{"compound": "hexagonal MgNi3 intermetallic", "space_group": "P6_3/mmc", "system": "(0001) facet, d_slab = 4.1 Å", "method": "DFT-PBEsol", "γ_surf [J/m²]": 1.7}
{"compound": "(110) cubic ordered Ba0.5Sr0.25Ca0.25 surface", "space_group": "F-43m", "system": "d_slab = 13.3 Å", "method": "DFT-HSE06", "remark": "doubtful: it includes the strain energy of another functional's geometry", "γ_surf [J/m²]": 0.3}
{"compound": "(100) melilite-type Ba2CuGe2O7 surface", "system": "d_slab = 12.7 Å", "method": "DFT-r2SCAN", "γ_surf [J/m²]": 1.5}
{"compound": "(010) orthorhombic molybdenum cobalt nickel silicide Mo3CoNi2Si3 surface", "space_group": "Imm2", "system": "d_slab = 8.1 Å", "method": "DFT (LDA)", "remark": "doubtful: it includes the strain energy of another functional's geometry", "γ_surf [J/m²]": 2.2}